Simulation summary

The (010) facet of ZrNb$_{2}$C$_{3}$ (Immm, no. 71) (thickness t = 6.8 Å) was studied in GGA-PBEsol, where its calculated energy band gap equals 0.00 eV.

A neutral selenium vacancy defect (VSe) in In$_{2}$Se (indium(I) selenide) (P6$_{3}$/mmc, no. 194) (24-atom supercell, In-rich conditions) was studied in r²SCAN, where its E$_{form}$ equals 1.09 eV.

A neutral platinum vacancy defect (VPt) (8-fold site) in Ca$_{2}$Pt$_{3}$InGa$_{4}$ (P$\bar{4}$m2, no. 115) (30-atom supercell) was studied in GGA-PBEsol, where its density of states N(E) averaged over approximately E$_{F}$ ± 0.4 eV equals 0.460 states/eV per atom.

Iron substituting for nickel (FeNi) in CaNi$_{2}$Cu$_{4}$ (I4/mmm, no. 139) (1 of 8 replaced) was studied in r²SCAN, where its lattice parameter a equals 6.261 Å, its c lattice constant equals 4.786 Å, its mean dopant–neighbour distance over the 10 closest atoms equals 2.547 Å and its ΔV$_{atom}$/V$_{atom}$ equals 0.923 %.

Within PET-OMat-S (machine-learned potential), the (100) facet of Mg$_{4}$ZnIn$_{5}$ (P$\bar{1}$, no. 2) (thickness t = 10.1 Å) is found to have a specific surface energy of 0.49 J/m².

Within HSE12s, the (001) facet of TiPdP (Pnma, no. 62) (thickness t = 7.3 Å) is found to have a density of states N(E) averaged over approximately E$_{F}$ ± 0.2 eV of 0.470 states/eV per atom.

Within HSE06+D3(BJ), an isolated sheet of GaAlSe$_{3}$ (C2/m, no. 12) (layer count 1) is found to have a valence band maximum below the vacuum level of 6.89 eV.

Within Hartree-Fock, rhombohedral Al4C3 (R-3m) is found to have a calculated maximum bandgap in the neighbourhood of the Fermi energy of 8.347 eV and a calculated gap between the highest occupied and lowest unoccupied levels of 8.347 eV. As measured, it has a band gap of 3.0 eV (approximate value).